According to optB88-vdW//rev-vdW-DF2, CNH$_{2}$* → NH$_{2}$* + C* on Si-terminated NiSi$_{2}$(111) (remark: the same calculation in rev-vdW-DF2 missed its lab check) has a barrier height from the adsorbed reactant to the transition state of 0.92 eV.

According to r2SCAN+rVV10//rev-vdW-DF2, decomposition of adsorbed COOH to adsorbed CO and adsorbed OH on the Rh(111) surface (remark: the same calculation in rev-vdW-DF2 missed its lab check; the slab's lower magnetic state isn't used) has a barrier height from the adsorbed reactant to the transition state of 0.57 eV.

At the optB88-vdW//rev-vdW-DF2 level, the reaction Ru(chd)(CO)2* → Ru(CO)2* + chd* on Ru(10-15) (chd: 1,3-cyclohexadiene) (remark: the same calculation in rev-vdW-DF2 missed its lab check; the barrier may be far too high, as the path may not begin at the reactant's lowest pose) shows a barrier height from the adsorbed reactant to the transition state of 0.99 eV.

According to optB88-vdW//rev-vdW-DF2, the decomposition of chemisorbed or physisorbed Ti(NH$_{3}$)Br to surface-bound Ti(NH$_{3}$) and Br on N/Ti-terminated TiN(100) (remark: the same calculation in rev-vdW-DF2 missed its lab check; the top lies below the separated reactants or products) has a barrier height from the adsorbed reactant to the transition state of 0.79 eV.

According to rev-vdW-DF2, the H-elimination step cyclo[CH(O)CHCHCHCH]* → cyclo[CCHCH(O)CHCH]* + H* on an Ir(211) slab (remark: this method missed its lab check) has a barrier height from the adsorbed reactant to the transition state of 0.97 eV.

At the rev-vdW-DF2 level, the splitting of adsorbed CH into C and H adatoms on Al/Rh-terminated RhAl(110) (remark: this method missed its lab check) shows a barrier height from the adsorbed reactant to the transition state of 1.42 eV.

At the optB88-vdW//rev-vdW-DF2 level, bond scission in Ta(NH)Br* to give TaBr* and NH* on the N-terminated ε-TaN(10-11) slab (remark: the same calculation in rev-vdW-DF2 missed its lab check; the saddle has no imaginary mode on a rigid slab) shows a barrier height from the adsorbed reactant to the transition state of 0.80 eV.

At the rev-vdW-DF2 level, CH$_{3}$CH(CH$_{3}$)OH(a) → CH$_{3}$CH(CH$_{2}$)OH(a) + H(a) on the Mo(110) facet (remark: this method missed its lab check) shows a barrier height from the adsorbed reactant to the transition state of 0.69 eV and an E$_{TS}$ relative to the gas-phase reactant of -0.34 eV.

According to optB88-vdW//rev-vdW-DF2, the surface reaction HCHO(ads) → HCO(ads) + H(ads) on the Mo/N-terminated (001) plane of β-Mo$_{2}$N (remark: the same calculation in rev-vdW-DF2 missed its lab check) has a barrier height from the adsorbed reactant to the transition state of 0.42 eV and an E$_{TS}$ relative to the gas-phase reactant of -1.85 eV.

At the RPBE//rev-vdW-DF2 level, CH$_{3}$CH$_{2}$CH_ad → CH$_{3}$CH$_{2}$C_ad + H_ad on PtSi (011) (Si-terminated, axes b < a < c) shows a barrier height from the adsorbed reactant to the transition state of 1.59 eV.

According to rev-vdW-DF2, the reaction Ni(EtCp)2* → Ni(cyclo[C(CHCH3)CHCHCHCH])(EtCp)* + H* on Ni(111) (remark: this method missed its lab check) has a barrier height from the adsorbed reactant to the transition state of 0.45 eV and an E$_{TS}$ relative to the gas-phase reactant of -1.56 eV.

According to optB88-vdW//rev-vdW-DF2, the reaction Al(acac)(CH3)* → Al(CH3)* + acac* on Al/Sc-terminated Al3Sc(111) (acac: acetylacetonate) (remark: the same calculation in rev-vdW-DF2 missed its lab check; DFT didn't follow the whole path) has a barrier height from the adsorbed reactant to the transition state of 0.51 eV.